Formula	Symmetry	Case	Method	Remark	Result	lab value
Si<sub>8</sub>C<sub>3</sub>Ge<sub>5</sub>	Cm, monoclinic	biaxial ε<sub>∥</sub> = -1.2%, (001) plane	PET-OMat-S (machine-learned potential)	-	V/N 17.2 Å³/atom	-
Ag4TeO5	P-1	+1% biaxial strain in the (010) plane	SevenNet-l3i5 (machine-learned potential)	-	V/N 15.1 Å³/atom	-
Ruddlesden-Popper Sr2HfO4	I4/mmm	+2% uniaxial strain along [100], other dimensions held	PET-OMAD-S (machine-learned potential)	-	strain energy E<sub>s</sub> 4.738 meV per atom; σ (uniaxial, tension positive) 4.910 GPa	-
WSi<sub>2</sub> (tungsten disilicide)	P6/mmm, hexagonal	-	DFT-PBEsol	doubtful	average v<sub>F</sub> 7.482 10⁵ m/s	-
ThPtPb	P-62m, hexagonal	-	DFT (r2SCAN)	-	ΔH<sub>f</sub> -0.86 eV per atom	-
KSrFe<sub>4</sub>As<sub>4</sub>	C2/m, monoclinic	[001] axis strained uniaxially by +0.5%	SevenNet-0 (machine-learned potential)	-	V/N 19.1 Å³/atom	-
Y2PdCdSn4	P4/mmm	-	DFT (LDA)	-	D(E) averaged from about 0.2 eV below to about 0.2 eV above E<sub>F</sub> 0.455 states/eV per atom	-
LiMnPO<sub>4</sub> (lithium manganese phosphate)	I-4, tetragonal	-	hybrid DFT (HSE06)	-	largest atomic spin magnetic moment 4.565 μB	LiMnPO4 (olivine, Pnma): ordered moment 5.2 μB (for Mn, neutron diffraction)